With HSE06, we obtain for a neutral Ga antisite on the Pt site (GaPt) in BaPtGa₃ (I4mm, #107) (25 atoms per supercell) an average DOS within approximately ±0.4 eV of the Fermi level of 0.391 states/eV per atom.

Calculations on a neutral Cu monovacancy (VCu) in RuNiCuAl₃ (P3m1, #156) (36 atoms per supercell) with r2SCAN yield an average DOS within approximately ±0.4 eV of the Fermi level of 0.438 states/eV per atom.

Calculations on O at the N position (ON) in Sr₂N₂I (C2/c, #15) (on 1 of 12 sublattice sites) with r2SCAN-L yield an average DOS within approximately ±0.4 eV of the Fermi level of 0.388 states/eV per atom.

With SOGGA, we obtain for a neutral O interstitial defect (Oᵢ) in Mg₃RhCu₂ (P3̄m1, #164) (36 atoms per supercell) an average DOS within approximately ±0.4 eV of the Fermi level of 0.383 states/eV per atom.

Calculations on Rh₄LiSn₇ (P1, #1) (intermediate pair) with LDA yield an average DOS within approximately ±0.4 eV of the Fermi level of 0.457 states/eV per atom.

Calculations on L12 TiIr₃ with optB88-vdW yield an average DOS within approximately ±0.4 eV of the Fermi level of 0.738 states/eV per atom.

With HSE06, we obtain for Si at the Ge position (SiGe) in Pt₂PdGe (Fmmm, #69) (on 1 of 8 sublattice sites) an average DOS within approximately ±0.4 eV of the Fermi level of 0.212 states/eV per atom.

With PBEsol, we obtain for Bi at the Sn position (BiSn) in Au₅Sn (R32, #155) (on 1 of 4 sublattice sites) an average DOS within approximately ±0.4 eV of the Fermi level of 0.296 states/eV per atom.

Calculations on Ni at the Cu position (NiCu) in AuCu₃ (P6₃/mmc, #194) (on 1 of 18 sublattice sites) with PBEsol yield an average DOS within approximately ±0.4 eV of the Fermi level of 0.354 states/eV per atom.

Calculations on a neutral Ag monovacancy (VAg) (next to 4 Ag and 8 Au) in Au₇Ag₅ (C2/m, #12) (36 atoms per supercell) with r2SCAN+SOC yield an average DOS within approximately ±0.4 eV of the Fermi level of 0.262 states/eV per atom.

Calculations on BaSrZn4AlSn3 (I212121) with optB88-vdW (remark: doubtful) yield an average DOS within approximately ±0.4 eV of the Fermi level of 0.265 states/eV per atom.

With r2SCAN, we obtain for a neutral In antisite on the La site (InLa) (next to 3 Ge and 4 In) in La₂InGe (Amm2, #38) (28 atoms per supercell) an average DOS within approximately ±0.4 eV of the Fermi level of 0.732 states/eV per atom.

With rVV10+U, we obtain for CaPtZnAl₂ (I4mm, #107) an average DOS within approximately ±0.4 eV of the Fermi level of 0.480 states/eV per atom.

With BEEF-vdW, we obtain for Ta3Ir5 (Cmmm) an average DOS within approximately ±0.4 eV of the Fermi level of 0.683 states/eV per atom.

Calculations on TiTaIr₂ (P4/mmm, #123) with r2SCAN-L yield an average DOS within approximately ±0.4 eV of the Fermi level of 0.586 states/eV per atom.

Calculations on Cd substituting for Al (6-fold site) in Y3Ag2Al7 (C2/m) (1 in 21) with HSE06 yield an average DOS within approximately ±0.4 eV of the Fermi level of 0.318 states/eV per atom.

With AM05, we obtain for Sr₂PdZn₃Ga₄ (C222, #21) an average DOS within approximately ±0.4 eV of the Fermi level of 0.408 states/eV per atom.

Calculations on HfRh₆Sn (P4/mmm, #123) with r2SCAN yield an average DOS within approximately ±0.4 eV of the Fermi level of 0.845 states/eV per atom.

Calculations on Sn₂PN₃ (P2₁, #4) with SG4 yield an average DOS within approximately ±0.4 eV of the Fermi level of 0.146 states/eV per atom.

With HSE06, we obtain for K at the La position (KLa) (next to 4 Ga and 8 Si) in La₂GaSi₃ (Fmmm, #69) (12.5% K-doped) an average DOS within approximately ±0.4 eV of the Fermi level of 0.419 states/eV per atom.

Calculations on Pd substituting for Cu in V3Cu2 (I4/mmm) (1 in 10) with r2SCAN+rVV10 yield an average DOS within approximately ±0.4 eV of the Fermi level of 0.744 states/eV per atom.

With PBEsol, we obtain for A15 Mo₃Ge (Pm3̄n, #223) an average DOS within approximately ±0.4 eV of the Fermi level of 0.502 states/eV per atom.

Calculations on Ni at the Pt position (NiPt) in PtZn₇ (Fm3̄m, #225) (on 1 of 4 sublattice sites) with GAM yield an average DOS within approximately ±0.4 eV of the Fermi level of 0.262 states/eV per atom.

With SOGGA11, we obtain for NbV₂W₉ (Immm, #71) an average DOS within approximately ±0.4 eV of the Fermi level of 0.474 states/eV per atom.